SrLaZn2 (P4/mmm) by r2SCAN meta-GGA -> reflectivity (450 nm) 54 %, reflectivity (550 nm) 65 %, reflectivity (633 nm) 60 %, reflectivity (650 nm) 61 %